Simulation summary

| Crystal | Space group | Case | Method | Remark | Energy ħω_pl of the lowest plasma resonance (highest-conductivity or mean polarisation) [eV] |
|---|---|---|---|---|---|
| ScZr2CTe | #63 | - | r2SCAN, for the best-conducting or the mean polarisation | - | 17.91 |
| Ni3Zn5 | #65 | - | r2SCAN, for the best-conducting or the mean polarisation | - | 13.96 |
| Ti2Ag2Al | #139 | wavelength: 300, thickness: 10 | PBEsol, for the best-conducting or the mean polarisation | above a zero of ε1 at 1.49 eV that is too damped to count | 12.23 |
| MgHg2Cd3Zn2 | Amm2 | wavelength: 450, thickness: 10 | r2SCAN, for the best-conducting or the mean polarisation | - | 8.50 |
| copper(I) antimonide (Cu3Sb) | #225 | - | r2SCAN, for the best-conducting or the mean polarisation | above a zero of ε1 at 0.76 eV that is too damped to count | 13.60 |
| RhTe | Fm-3m | - | r2SCAN, for the best-conducting or the mean polarisation | - | 7.74 |
| SrRh2B2 | #70 | - | r2SCAN, for the best-conducting or the mean polarisation | - | 12.89 |
| Ca2NiSe | Cmcm | - | r2SCAN, for the best-conducting or the mean polarisation | - | 10.67 |